Calculated properties

Compound & Symmetry & Functional & Result \\
\hline
Cs2WO4 & C2/m & r2SCAN & shear elastic modulus 8 GPa; Young modulus 22 GPa \\
SrGe2As2 & P42mc & r2SCAN & mass per unit volume 5.01 g/cm^3; ΔE vs. competing phases 32 meV atom⁻¹; cohesive energy (E_coh) 3.62 eV atom⁻¹ \\